Crystal, Case, Method, Remark, Result
β-Si3N4(0001) with surface densities of 6.0 nm⁻² for NH2 and 6.0 nm⁻² for NH, "band of the umbrella of CH3 bonded to N (6 modes per cell) at the reacting site after the step N-H* + Hf(NMe2)4 → N-Hf(NMe2)3* + HNMe2, 1.5 nm² per periodic cell", PBEsol, "not checked against measurements; the product may have lower forms; rough, from few k-points", "infrared intensity per cell, sum of the two in-plane polarizations 4.9 km/mol"
Ti(CH3)2Cp2 adsorbed on Si-terminated C54-TiSi2(111) precovered with 17.6 Ti per nm², slab cell with a surface area of 1.82 nm², rev-vdW-DF2, the program warned about an electronic state; it may split as it lands, shortest bond between an Ti atom of the adsorbate and an Ti atom of the surface 3.15 Å; shortest adsorbate-to-substrate C–Ti bond distance 2.18 Å; shortest adsorbate-to-substrate H–Ti bond distance 1.98 Å; d_max(Ti-C) within the adsorbate 2.55 Å; d_max(C-H) within the adsorbate 1.20 Å; maximum C–C bond distance in the adsorbate 1.53 Å
freestanding (001)-oriented monoclinic ZrO2 (P21/c) thin film with a thickness of 2 cation layers, adsorbate density 2 H2O/27 Å² on each face, HSE06 on r2SCAN+rVV10 geometries, not checked against measurements; sensitive to the arrangement of H, "vacuum-level difference ΔE_vac between the two sides (absolute value) 0.00 eV; ionization energy shift with respect to the bare film (referenced to the bulk band edge, average of both faces) -0.85 eV"
non-crystalline In–Ga–Zn oxide with [In]:[Ga]:[Zn] = 5:1:3, "Zn atom (with a share of the trapped electrons; neighbours O at 1.89, 2.01 and 2.03 Å; nearest metal In at 2.64 Å; 3.81 Å from the defect) at interstitial H (charge -1; as a hydroxyl; nearest metals Ga at 2.4 Å, Ga at 2.5 Å, In at 2.6 Å, Zn at 3.0 Å and In at 3.1 Å)", HSE06 on r2SCAN geometries, "such values missed their lab check; a learned potential made the glass; it may ionize in a larger cell; metals trap two of the electrons, and in HSE06 such forms are almost never as stable as charge +1; includes a lasting rearrangement of the glass", C_Q(⁶⁷Zn) -23.4 MHz; quadrupole asymmetry parameter η 0.55